compound & symmetry & case & theory & remark & result \\
\hline
sinoite (disilicon dinitride oxide) & - & O–vacancy complex (ON–VSi), charge 0, spin 1/2, about C1 symmetry, nucleus: N with 1 N at 1.39 Å and 2 Si at 1.79 to 1.89 Å, 1.39 Å from the atom with the most spin & r²SCAN on HSE06 geometries & in a test radical the isotropic part was over 25% off the all-electron value & a$_{iso}$(¹⁴N) 21.1 MHz; b(¹⁴N) in A∥ = a + 2b 17.4 MHz \\
wurtzite gallium nitride & - & Al–N complex (Al$_\text{Ga}$–N$_\text{i}$), charge +2, spin 1/2, about C1 symmetry, nucleus: N with 4 Ga at 1.88 to 1.95 Å, 3.84 Å from the atom with the most spin & r²SCAN on HSE06 geometries & in a test radical the isotropic part was over 25% off the all-electron value & a$_{iso}$(¹⁴N) 7.06 MHz; b(¹⁴N) in A∥ = a + 2b 1.81 MHz \\
β-silicon nitride & No. 176 & vacancy–H complex (V$_\text{N}$–H$_\text{i}$), charge -3, spin 1/2, on the N site with 3 Si at a mean 1.74 Å, about Cs symmetry, nucleus: N with 3 Si at 1.68 to 2.06 Å, 2.06 Å from the atom with the most spin & r²SCAN on HSE06 geometries & in a test radical the isotropic part was over 25% off the all-electron value & a$_{iso}$(¹⁴N) 40.8 MHz; b(¹⁴N) in A∥ = a + 2b 1.80 MHz \\
wurtzite aluminum nitride & No. 186 & C replacing Al (CAl), charge -2, spin 1/2, about Cs symmetry, nucleus: N with 4 Al at 1.83 to 1.89 Å, 2.75 Å from the atom with the most spin & r²SCAN on HSE06 geometries & this charge is never the stable one; in a test radical the isotropic part was over 25% off the all-electron value & a$_{iso}$(¹⁴N) 8.04 MHz; b(¹⁴N) in A∥ = a + 2b 1.25 MHz \\
α-quartz silica & No. 154 & N–P complex (NO–PSi), charge +1, spin 1/2, about C1 symmetry, nucleus: N with 1 P at 1.62 Å and 1 Si at 1.75 Å, part of the defect and with the most spin & PBEsol on HSE06 geometries & - & a$_{iso}$(¹⁴N) 17.9 MHz; b(¹⁴N) in A∥ = a + 2b 34.7 MHz; spin density integrated over the atom's Voronoi cell 0.741 electrons \\
h-BN & P63/mmc & vacancy of N next to interstitial H, at the measured lattice, charge -1, spin 1/2, about Cs symmetry, nucleus: N with 3 B at 1.44 to 1.45 Å, 3.28 Å from the atom with the most spin, mean of 2 alike & HSE & - & a$_{iso}$(¹⁴N) 2.24 MHz; b(¹⁴N) in A∥ = a + 2b 0.40 MHz; ¹⁴N nuclear quadrupole coupling constant -0.17 MHz; quadrupolar asymmetry parameter η$_Q$ 0.04; spin density integrated over the atom's Voronoi cell 0.011 electrons; net s-electron spin within the atom's projector augmented-wave sphere 0.001 electrons \\
rutile tin dioxide & - & N replacing O (NO), charge +1, spin 1, about Cs symmetry, nucleus: N with 3 Sn at 2.14 to 2.43 Å, part of the defect and with the most spin & DD-PBE0 on HSE06 geometries & this charge is never the stable one & a$_{iso}$(¹⁴N) 17.6 MHz; b(¹⁴N) in A∥ = a + 2b -20.0 MHz; ¹⁴N nuclear quadrupole coupling constant -5.19 MHz; spin density integrated over the atom's Voronoi cell 1.668 electrons \\
orthorhombic HfO$_2$ (hafnium oxide) & No. 29 & N–vacancy complex (NO–VO), charge 0, spin 1/2, on the O site with 3 Hf at a mean 2.10 Å and the O site with 4 Hf at a mean 2.18 Å, about C1 symmetry, nucleus: N with 4 Hf at 2.07 to 2.21 Å, part of the defect, 4.47 Å from the atom with the most spin & DD-PBE0 on HSE06 geometries & the electron may be partly the host's own & a$_{iso}$(¹⁴N) 4.48 MHz; b(¹⁴N) in A∥ = a + 2b 1.93 MHz; spin density integrated over the atom's Voronoi cell 0.063 electrons \\